| compound | symmetry | case | method | remark | result | experiment |
|---|---|---|---|---|---|---|
| hexagonal HgO | - | - | HISS | - | calculated largest Eg near the Fermi energy 3.113 eV; calculated energy gap between occupied and unoccupied states 3.113 eV | HgO (Pnma): band gap = 2.21 eV (300 K) |
| Cs4CrTe4 | I-42m | (110) surface, 10.6 Å film | r2SCAN | - | magnetic moment per atom 0.22 μB/atom | - |
| ThIrSi3 | I4mm | point defect Ga_Si (5-fold site), -2% biaxial strain in the (001) plane (indexed on the ordered cell), 16.7% Ga doping | PBEsol+SOC | - | electronic DOS in a window of about ±0.4 eV centered on the Fermi energy 0.390 states/eV per atom | - |
| WSTe | - | neutral W-on-Te antisite in a sheet, 48-atom cell | EV93 | doubtful | ionization potential (IP) 4.60 eV | - |
| Ca5Si2Bi | Fmmm | neutral Ca-on-Bi antisite, 32-atom cell, from the pure elements | LDA | doubtful: it includes the strain energy of another functional's geometry | defect formation energy 4.16 eV | - |
| Hf6Al2N | Fm-3m | point defect H_i^{0}, supercell of 36 atoms | r²SCAN-L | - | electronic DOS in a window of about ±0.4 eV centered on the Fermi energy 0.707 states/eV per atom | - |
| Ca4PrB3O10 | Cm | neutral B vacancy (site 1 of 2), 36-atom cell, from the pure elements | PBEsol | - | defect formation energy 6.95 eV | - |
| In6Al2PtO8 | Fm-3m | - | r2SCAN | - | B0 148 GPa | - |
| Ti5AlPb2 | I4/mcm | - | HISS | - | electronic DOS in a window of about ±0.4 eV centered on the Fermi energy 0.647 states/eV per atom | - |
| TaW4Mo | P-3m1 | (11-20) surface plane, film thickness 11.2 Å | PET-OMAD-S (machine-learned potential) | - | surface energy γ 3.32 J/m^2 | - |
| Cu2ZnGeSe3Te | Cm | - | PBEsol | - | cell volume per atom 22.6 Å³/atom | - |
| MgMoF6 | C2/m | 2D sheet, 2-layer-thick film | LDA | - | work function Φ 6.12 eV | - |
| Rb2CuAuBr6 | I4/mmm | - | HSE06 | - | cell volume per atom 33.4 Å³/atom | - |
| TaNb3Cr8 | P-4m2 | - | PBEsol | - | E_form -0.06 eV per atom | - |
| LaRh6Se8 | R-3 | B substituting for Se (3-fold site), 1 in 16 | PBEsol | - | substitution energy E_sub 2.02 eV | - |
| CaPdGa11 | P-1 | - | r²SCAN+SOC | - | electronic DOS in a window of about ±0.4 eV centered on the Fermi energy 0.334 states/eV per atom | - |